Calculated properties

formula; space group; case; functional; remark; result
Pb2HfSnO6; P4/m; -1.5% biaxial strain in the (001) plane; DFT-PBEsol; -; relative change in the (001) interplanar spacing 1.142 %
Cd3Zn3Se2Te4; P3m1; +3% [1-100] uniaxial strain, lateral dimensions fixed; HSE06@PBE; -; theoretical minimum direct band gap 0.761 eV
ZrTiN2 (zirconium titanium nitride); P2/m; +1.2% strain applied along the [001] axis; DFT-r2SCAN; -; "N(E) within ~0.4 eV of EF 0.381 states/eV per atom; strain energy per atom 1.819 meV/atom; uniaxial tensile stress (negative in compression) 4.539 GPa"
La2Ba2CuO6 (lanthanum barium copper oxide); I4/mmm; at the lattice parameters of Tl2Ba2CuO6; LDA+U; -; N(E) within ~0.4 eV of EF 0.122 states/eV per atom
LuScAl4O8 (lutetium scandium aluminum oxide); C2/m; at the lattice parameters of LuScFe4O8; DFT-r2SCAN; -; theoretical energy band gap 0.0 eV
Al2PAs; R3m; -; DFT-PBE; without LO-TO splitting; maximum zone-center phonon frequency (no LO-TO splitting) 408 cm-1
PtGeSb2Te5; P3m1; (0001) plane strained biaxially by +1.5%; rev-vdW-DF2; -; V/N 28 Å^3/atom
GeSn2N4; Pm; at 2 GPa; DFT-PBEsol; doubtful; hole effective mass mh* harmonically averaged over directions 1.824 m₀